{"compound": "Pt4Re2Si", "space_group": "P4/mmm", "method": "r²SCAN", "magnetization M [μB/atom]": 0.00}
{"compound": "Bi2Ca4Cl2Te3", "space_group": "P-3m1", "method": "optB86b-vdW", "calculated lowest direct bandgap [eV]": 0.70}
{"compound": "S2SnZn", "space_group": "Pbca", "method": "r²SCAN", "mean atomic volume [Å^3/atom]": 24.7}
{"compound": "O3U", "space_group": "Cmmm", "expt.": "O3U (α): density 8.34 g/cm³ (293 K)", "method": "r2SCAN+rVV10", "volumetric mass density [g/cm^3]": 5.45, "cohesive energy of the solid [eV per atom]": 6.68}
{"compound": "AuKS5", "space_group": "Ibam", "method": "r2SCAN+rVV10", "calculated lowest direct bandgap [eV]": 1.93}
{"compound": "S3Sb2", "space_group": "P2_1/m", "expt.": "S3Sb2 (amorphous): refractive index 2.943 (at 800 nm, ellipsometry); S3Sb2 (stibnite, Pnma): size of the birefringence 0.22 (single crystal, at 656 nm, difference of two measured principal indices)", "method": "r2SCAN, of the electrons alone, at long wavelengths", "birefringence": 0.720, "refractive index": 3.268}
{"compound": "ZrIBr", "space_group": "P-3m1", "system": "temperature: 300", "method": "r2SCAN+rVV10", "τ_4ph⁻¹/τ_tot⁻¹ for heat-carrying modes (r2SCAN-BTE, T = 300 K) [%]": 4, "phonon mean-free-path at a normalised accumulated thermal conductivity of 0.5 at 300 K (Peierls–Boltzmann equation, r²SCAN) [nm]": 75.1}
{"compound": "HgSe4Sn4", "space_group": "I-42m", "method": "GGA-PBE", "calculated Eg [eV]": 0.81}
{"compound": "Ca3Sn4Te7", "space_group": "R3", "method": "r2SCAN+rVV10", "calculated Eg [eV]": 1.24}
{"compound": "rhombohedral CsF3Pb", "method": "r²SCAN", "max. k_t² [%]": 12.4, "piezoelectric coefficient e33 along the direction of its maximum [C/m2]": 0.90, "largest transverse piezoelectric stress coefficient e31,f of a film clamped in plane [C/m2]": 1.08, "maximum piezoelectric energy-harvesting FOM (e31,f)²/(ε_0ε_r) [GPa]": 8.0, "piezoelectric d coefficient for hydrostatic loading [pC/N]": 8.7, "minimum principal piezoelectric strain coefficient for a field along the polar axis [pC/N]": -9.5}
{"compound": "Au2BrF", "space_group": "Cmm2", "method": "r2SCAN, of the electrons alone", "birefringence": 0.398, "refractive index": 2.502}
{"compound": "KSb", "space_group": "I4/mmm", "system": "temperature: 300", "method": "Boltzmann equation in PET-MAD, on a structure that the potential relaxed and DFT didn't", "ratio of coherences' conductivity κC to total lattice thermal conductivity at 300 K (Boltzmann equation, machine-learned force field) [%]": 6, "4ph share of the total scattering rate of heat-carrying phonons at 300 K (phonon BTE with an ML potential) [%]": 10, "phonon MFP at 50% of cumulative κL at 300 K from the Boltzmann transport equation with an MLIP [nm]": 21.0}
{"compound": "UO2(SO4)", "space_group": "I-43d", "method": "r²SCAN", "remark": "without LO-TO splitting", "highest phonon wavenumber at q = 0 (without LO–TO splitting) [cm⁻¹]": 1157}
{"compound": "Cl2Cs2F2Pd", "space_group": "Cmmm", "method": "r2SCAN+rVV10", "mean atomic volume [Å^3/atom]": 27.1}
{"compound": "HoPS4", "space_group": "I4_1/acd", "method": "r2SCAN+rVV10", "volumetric mass density [g/cm^3]": 4.05, "decomposition energy ΔEd (compound minus competing phases) [meV atom⁻¹]": -90}
{"compound": "PdSr2Tl", "space_group": "Amm2", "method": "r²SCAN", "magnetization M [μB/atom]": 0.00}